ordered Rb0.5Li1.5S in C2/m, No. 12 by HSE06 hybrid DFT -> calculated smallest direct gap 4.208 eV
C10H10Br4N2Pt in C2/m, No. 12 by GW (G₀W₀@HSE06) -> calculated smallest direct gap 3.039 eV
KVBr6 in F-43m, No. 216 by TASK -> calculated smallest direct gap 0.724 eV
Pb5CdSe3Te3 in P3m1, -1.5% biaxial strain in the (11-20) plane by HSE06 hybrid DFT -> calculated smallest direct gap 0.971 eV, hole effective mass mh* harmonically averaged over directions 0.211 m_e, E_strain 3.056 meV per atom, ⟨σ∥⟩ (tension positive) -1.099 GPa
CaY2O4 in Fd-3m by HSE06 hybrid DFT -> calculated smallest direct gap 6.018 eV
PdSBr in C2/m, No. 12, +1.5% biaxial strain in the (001) plane by TASK -> calculated smallest direct gap 1.128 eV
AgNaAl2Te4 in I-4, No. 82 by DD-r2SCANH -> calculated smallest direct gap 2.701 eV
ordered CuIn0.5Ga0.5Se2 in I-4, No. 82 by DD-RSH-CAM -> calculated smallest direct gap 2.710 eV